Calculated properties

NbZr9 (P-6m2) (10 GPa) was studied in revTPSS, where its DOS near E_F (about ±0.2 eV) equals 1.171 states/eV per atom. BiHgO2 (P4mm) (8 GPa) was studied in r²SCAN, where its DOS near E_F (about ±0.2 eV) equals 0.842 states/eV per atom and its mean magnitude of the group velocity on the Fermi surface equals 1.951 10⁵ m/s. S2Se4Sn2V (C2/m) was studied in PBE+D3(BJ), where its atomic volume equals 22.5 Å³ per atom. Within PBE, MgCd2HgSe4 (Pmm2) (+1.5% uniaxial strain along [010]) is found to have an atomic volume of 29.4 Å³ per atom. zinc-blende AsGa was studied in PBE, where its calculated band-gap energy equals 0.37 eV. When it is measured, the band gap is 1.4 eV (300 K). Within LAK, CsPt2Se3 (R-3m) is found to have a m_e* of 0.41 m_0. Within PBE+U, Cs4F12MnNi3 (R-3m) is found to have a lattice parameter a of 6.231 Å and a unit-cell parameter c of 30.09 Å. Within PBEsol+D3(BJ), CuAu-ordered InGaP2 (P-4m2) is found to have an atomic volume of 22.3 Å³ per atom.